First-principles data

Sc₂Cu₂In intermetallic [P4/mbm, no. 127] by AM05 (remark: doubtful: the k-mesh, or the interpolation on it, may be too coarse) → density of states N(E) averaged over approximately EF ± 0.4 eV 0.714 states/eV per atom